Simulation summary

single Sn-for-Si substitution 4.9 Å under the mixed Ni–Si termination of NiSi(111), axes b < a < c by rev-vdW-DF2 -> signed vertical distance of Sn above the clean slab's top atoms -4.81 Å, displacement Δr of Sn from its nominal lattice site 0.14 Å, shortest Sn–Ni distance 2.47 Å, shortest Sn–Si distance 2.79 Å, q_Bader(Sn) 0.55 e, largest shift in a host atom's position 0.30 Å